Ga3AlSe4 in P63mc was studied in perturbation theory (r²SCAN), where its electronic permittivity, as AMSET was given it equals 6.6.